Compound  Symmetry  System  Functional  Remark  Result
OH-terminated amorphous HfO2 (6.7 OH nm⁻²)  -  reaction O-H* + Hf(OtBu)4 → O-Hf(OtBu)3* + tBuOH (Hf(OtBu)4 = tetrakis(tert-butoxo)hafnium), 2.39 nm² cell  optB88-vdW//r2SCAN+rVV10  not checked against measurements; includes a surface proton's move; one patch of a glass that a learned potential made  reaction energy to the adsorbed products, relative to the separated reactants -2.23 eV; overall energy change of reaction from isolated reactants to isolated products -1.36 eV; by-product desorption energy 0.87 eV
gas-phase reaction Pb(OH) → Pb + OH  -  -  a collision-limit estimate on ωB97M(2)//PBE0-D3(BJ)  not checked against measurements; spin-orbit coupling is treated only roughly  upper bound on log10(k∞/s⁻¹) at 200 °C -15.4; upper bound on log10(k∞/s⁻¹) at 300 °C -10.1; upper bound on log10(k∞/s⁻¹) at 400 °C -6.5
wurtzite AlN  P63mc  Ge on N's site, charge 0, spin 1/2, about C1 symmetry, nucleus: Ge with 4 Al at 2.24 to 2.28 Å, part of the defect and with the most spin  HSE06 hybrid DFT  -  germanium-73 quadrupole coupling constant (QCC) -134 MHz; asymmetry parameter η 0.11; net spin within the atom's Voronoi cell 0.456 electrons; local s-channel spin population (PAW-sphere projection) 0.004 electrons; N_p↑ − N_p↓ in the atom's PAW sphere 0.315 electrons; d-orbital spin population in the atom's PAW sphere 0.003 electrons
amorphous In-Ga-Zn oxide (In:Ga:Zn = 1:3:6)  -  O atom (bonded to 2 In, 1 Ga and 1 Zn; 3.32 Å from the defect) at an O vacancy holding one H (charge +1; as H on metal; the missing O was bonded to 1 In, 1 Ga and 1 Zn; nearest metals Ga at 2.0 Å, Zn at 2.3 Å, In at 2.7 Å, Zn at 3.3 Å and Zn at 3.5 Å)  r2SCAN meta-GGA  such values missed their lab check; a learned potential made the glass; includes a lasting rearrangement of the glass  ¹⁷O NMR quadrupolar coupling parameter C_Q 4.37 MHz; electric field gradient asymmetry parameter 0.25
gas-phase dissociative electron attachment e⁻ + GeH2(iPr) → GeH(iPr) + H⁻  -  -  r2SCAN-D4//ωB97X-D3(BJ)  not checked against measurements  thermochemical threshold E_th(0 K) 1.88 eV
CuCl2(001)  -  top Cu atom (originally bonded to 4 Cl) carrying 2 THF, 1.67 nm² cell  r2SCAN+rVV10  a lower magnetic state may exist; a state may be metastable  atomic charge of Cu from Bader analysis 1.11 e; sum of the Bader charges of the ligands 0.20 e; Δz of the Cu atom (positive outward) 2.35 Å; bond length from the Cu atom to its nearest bonded surface atom 2.27 Å; number of remaining Cu–surface bonds 3
HfCl4 adsorbed on a free sheet of graphene  -  coverage 0.77 per nm², intact  rev-vdW-DF2//r2SCAN+rVV10  not checked against measurements  E_ads (negative for stable adsorption) -0.40 eV
perovskite SrTiO3 with 1 Ba for Sr in 4 formula units  -  (001) film clamped to the lattice of LaNiO3, space group Cmm2, pseudocubic axes a ≤ b  DFT-LDA  not checked against measurements; for one orientation of the dopants  lattice parameter along the a axis 3.759 Å; b 3.759 Å; lattice constant c 4.023 Å; formula-unit volume 56.84 Å^3; average cation–anion–cation bond angle between linked octahedra 168.9 degrees
bare Mo(110)  -  surface Mo atom (bonded to 10 Mo, and to Ga of the adsorbate; level with the adsorbate-free surface's top heavy atom; one of 2 alike) beside the adsorbed product of the step GaMe3 → GaMe2* + Me*, coverage 0.89 per nm²  PBEsol ΔSCF on r2SCAN+rVV10 geometries  its lab check passed, but had no case like this; the product may have lower forms  Mo 3d5/2 binding energy (referenced to the Fermi level, calibrated to one measured line) 227.67 eV; Mo 3d5/2 binding energy shift relative to the substrate peak -0.23 eV
gas-phase reaction GaCl2(OSiH3) → GaCl2 + OSiH3  -  -  a collision-limit estimate on ωB97M(2)//PBE0-D3(BJ)  not checked against measurements  upper bound on log10(k∞/s⁻¹) at 200 °C -29.6; upper bound on log10(k∞/s⁻¹) at 300 °C -21.2; upper bound on log10(k∞/s⁻¹) at 400 °C -15.3
diamond-cubic Ge  Fd-3m  O on Ge's site, charge -2, O relaxed off the site, like an interstitial beside a vacancy, no free-carrier scattering  HSE06 (partly with r2SCAN force constants) + T-matrix and Boltzmann transport  the same calculation in r2SCAN missed its lab check on dopants that give free carriers; rough, as it's largely extrapolated to long waves; rough, as its electronic state depends on the k-points; rough, as an atom is too loosely held to be harmonic; rough, as it relaxed to another structure than r2SCAN's; that move may be an artifact of one k-point  κ_ph (T = 300 K, n_def = 1 × 10²¹ cm⁻³) 8.16 W/mK
zinc blende boron nitride  -  Si-on-B substitution, charge +1  r2SCAN meta-GGA  such values missed their lab check, which had only other elements  initial-state B 1s core-level binding-energy shift relative to the perfect crystal, averaged over 12 atoms 2.6 Å from the defect center 0.84 eV
a-InGaZnO4 (cooling rate 3 K/ps)  -  O atom (bonded to 1 In, 1 Ga and 2 Zn at 1.87 to 2.20 Å), defect-free, quenched sample 7  r2SCAN meta-GGA  such values missed their lab check; a learned potential made the glass  ¹⁷O NMR quadrupolar coupling parameter C_Q -2.88 MHz; electric field gradient asymmetry parameter 0.88
rutile GeO2  P42/mnm  vacancy of Ge next to interstitial H, charge -2, spin 1/2, about Cs symmetry, nucleus: O with 3 Ge at 1.87 to 1.91 Å, 2.66 Å from the atom with the most spin, mean of 2 alike  PBEsol on HSE06 geometries  -  isotropic hyperfine interaction with the oxygen-17 nucleus -0.74 MHz; A_dip(¹⁷O) (A∥ = A_iso + 2A_dip) -5.10 MHz; nuclear quadrupole coupling constant of ¹⁷O 7.11 MHz; net spin within the atom's Voronoi cell 0.029 electrons
W(110)/a-Al2O3/W(110) (+6.2 O/nm²)  -  model's only W atom bonded to seven W and three O in the electrode in a stack  PBEsol on r2SCAN geometries  atoms' shifts narrowly missed their lab check; one small model of the interface; the stack has a lower, rebuilt form  initial-state W 4f core-level shift relative to the average line inside the electrode 0.63 eV
zirconium mononitride  Fm-3m, No. 225  in tension along [100], other stresses relaxed  r2SCAN meta-GGA  -  interatomic distance of the most elongated Zr-N neighbor pair at 0% strain in tension 2.293 Å; interatomic distance of the most elongated Zr-N neighbor pair at 1% strain in tension 2.316 Å; interatomic distance of the most elongated Zr-N neighbor pair at 2.5% strain in tension 2.350 Å; interatomic distance of the most elongated Zr-N neighbor pair at 5% strain in tension 2.408 Å; interatomic distance of the most elongated Zr-N neighbor pair at 7.5% strain in tension 2.465 Å
complexation reaction [GeF3(OH)(H2O)2] + HF ⇌ [GeF4(H2O)2] + H2O in aqueous medium  -  -  PBE0-D3(BJ)/SMD//B3LYP-D4 with no outer waters  not checked against measurements, and ωB97M-V/SMD's mean absolute error on binding constants is 8.1 log units  log_10 K (25 °C) 6.2
reaction Mo((CH3)3CN)2* → Mo(CH3C(CH2)(CH3)N)((CH3)3CN)* + H* on Mo/N-terminated β-Mo2N(001)  -  -  harmonic transition-state theory on r2SCAN+rVV10//rev-vdW-DF2  the same calculation in rev-vdW-DF2 missed its lab check on barriers; the program warned about an electronic state  base-10 logarithm of the forward reaction rate constant in s⁻¹ at 200 °C 4.2; base-10 logarithm of the forward reaction rate constant in s⁻¹ at 300 °C 5.6; base-10 logarithm of the forward reaction rate constant in s⁻¹ at 400 °C 6.7; log10(k_rev/s⁻¹) at 300 °C, per site at unit coverages 4.8
wurtzite gallium(III) nitride  P63mc, No. 186  W at an interstitial site, net spin 2 μB at charge +2 and 1 μB at charge +1, in a metastable form at charge +2  DD-r2SCAN  other motions may carry the capture; the carrier changes its orbital on the way; such barriers missed their lab check, and real ones can be far lower  Marcus barrier for hole capture in charge state +1 0.50 eV
cubic scandium(III) oxide  Ia-3, No. 206  Zr-on-Sc substitution, on the 8a site with 6 O neighbours at a mean 2.12 Å, with the pure elements as reservoirs  r2SCAN with HSE06 band edges  not checked against measurements  formation energy with the Fermi level at midgap -0.22 eV; thermodynamically stable charge state at E_F = E_VBM + E_g/2 1 e
oxygen vacancy near the interface of silicon (001) with Al2O3  -  5.4 Å into the amorphous Al2O3 from interface 1, the upper (001) face of Si against Al2O3, at a site bonded to 4 Al  HSE06 hybrid DFT  one site in one model  total spin magnetisation in charge state +2 0.00 μ_B; shortest Al···Al separation across the vacancy, charge state +2 3.14 Å
an O vacancy with 2 N in place of 2 O beside it near the interface of amorphous SiO2 on amorphous InGaZnO4  -  1.3 Å into the amorphous InGaZnO4 from interface 1  HSE06 hybrid DFT  one site in one model; one charge is only metastable; the glass itself may hold the carrier; this method missed its lab check  0/-2 CTL referenced to the VBM of amorphous InGaZnO4 3.46 eV; -1/-2 CTL referenced to the VBM of amorphous InGaZnO4 3.08 eV
the gas-phase reaction Al(CH3CH(CH3)O)I2 → AlI2 + CH3CH(CH3)O  -  -  ωB97M-V//PBE0-D3(BJ)  not checked against measurements  ΔH_r(T = 298 K) 463.1 kJ/mol
MoSi2-type PdTi2  I4/mmm, No. 139  r2SCAN structure  r2SCAN+SOC + Boltzmann transport with a constant mean free path  not checked against measurements  relative resistivity change in a transverse magnetic field (orbital effect, averaged over three axes, B times mean free path of 100 T nm) 0.48 %; relative resistivity change in a transverse magnetic field (orbital effect, averaged over three axes, B times mean free path of 1000 T nm) 19 %; relative resistivity change from orbital motion in a longitudinal magnetic field, averaged over three axes at Bℓ = 100 T nm 0.29 %; relative resistivity change from orbital motion in a longitudinal magnetic field, averaged over three axes at Bℓ = 1000 T nm 11 %
gas-phase dissociative electron attachment e⁻ + GeMe2(iPr) → GeMe(iPr) + CH3⁻  -  -  PBE0-D3(BJ)//ωB97X-D3(BJ)  not checked against measurements  thermochemical threshold E_th(0 K) 2.23 eV
aqueous Si-C bond scission in Si(OH)3-CH3 (low-k OSG cluster model) by 2 HF  -  3 further explicit waters, etchant at 1 mol/L, its parts already together, an alternative to the lowest path found, dissociative path  ωB97M-V/SMD//B3LYP-D4  this method missed its lab check; rough, as a constrained structure stands in for a saddle  activation free energy at 25 °C (largest rise from the reactants or any earlier minimum) 174.2 kJ/mol
surface-bound SiHI3 on silicon-terminated tetragonal WSi2(112)  -  -  detailed balance with unit sticking on optB88-vdW//rev-vdW-DF2  the same calculation in rev-vdW-DF2 missed its lab check on binding energies; a pose with a barely broken bond is lower; some starts fell apart, so it may be short-lived  log10 k_des (s⁻¹) at 200 °C 9.0; log10 k_des (s⁻¹) at 300 °C 10.4; log10 k_des (s⁻¹) at 400 °C 11.3
Pd3P  Pnma  -  optB88-vdW//rev-vdW-DF2  not checked against measurements; counts from a falsely ferromagnetic state of an element  formation free energy at 200 °C with harmonic phonons, referenced to solid Pd and black phosphorus -0.443 eV per atom; formation free energy at 300 °C with harmonic phonons, referenced to solid Pd and black phosphorus -0.446 eV per atom; formation free energy at 400 °C with harmonic phonons, referenced to solid Pd and black phosphorus -0.450 eV per atom
O2 adsorbed on amorphous SiO2 (OSiMe3: 2.1 nm⁻², OH: 2.1 nm⁻²)  -  coverage 0.69 per nm², intact  r2SCAN+rVV10  one small patch, and a learned potential made the glass; the surface is metastable, as it has a lower form; at best metastable, as a reacted form is lower in r2SCAN+rVV10  deformation energy of the surface 0.00 eV; molecular deformation energy on adsorption 0.00 eV; interaction energy of the deformed adsorbate and surface -0.19 eV; dispersion component of the adsorption energy from the nonlocal correlation functional -0.12 eV; change in vibrational zero-point energy (ZPE) due to adsorption 0.01 eV; top harmonic vibrational wavenumber of the adsorbate 1619 cm⁻¹
silicon-rich hydrogenated amorphous silicon nitride (SiN:H) with 13% H (modelled as Si52N56H16)  -  reaction Si-N + H2O → Si-OH + H-N of one molecule with one Si-N bond, at one 1.75 Å bond picked for a low transition state, with the attacked Si bonded to 3 N and 1 Si, and the leaving N to 1 H and 2 Si at angles of 109° and 123° to the bond  transition-state theory on r2SCAN+rVV10  not checked against measurements; the glass is a bond-switching model; the attacked bond doesn't fully break; no tunnelling or back reaction  pre-exponential factor including the ZPE term at 900 °C (log10 of the value in s⁻¹) 11.0
Si(100)-(2×1), with one H on each dimer atom, carrying the product of MoO2Br2 → MoOBr2(H)* + O* (with what it took from the surface in brackets)  -  H2 adsorbed, 1.18 nm² cell, gas at 10 Pa  transition-state theory on HSE06-D3(BJ)//r2SCAN+rVV10  not checked against measurements  log10 θ_mol,eq (fractional, non-reactive) at 250 °C -6.9
clean TiN(100)  -  reaction MoCl5 → MoCl4* + Cl* at a full inhibitor layer of thiophene (bound by thiophene → C4H3S* + ½ H2; 3.9 per nm²), less one molecule per cell,, 1.78 nm² cell  rev-vdW-DF2//r2SCAN+rVV10  not checked against measurements; its electronic state is in doubt  E_TS − E(separated reactants) -2.85 eV; TS energy on the inhibited surface relative to that on the uninhibited surface, each at its best site 1.98 eV; reaction energy to the adsorbed products, relative to the separated reactants -3.45 eV